HSE06 ΔSCF predicts that a Ga atom (bonded to 1 H at 1.83 Å and 4 N at 1.97 to 2.03 Å; bonded to the added H; 1.6 Å into the GaN from the interface at the N face (000-1) of GaN) at interstitial H (charge -1; 2.3 Å into the GaN from the interface at the N face (000-1) of GaN) in a stack of pseudomorphic Al0.25Ga0.75N on GaN(0001) (remark: atoms' shifts narrowly missed their lab check; one small model of the interface; the alloy is an ordered stand-in) has a Ga 2p core-level shift relative to the same atom in the defect-free structure of -0.71 eV.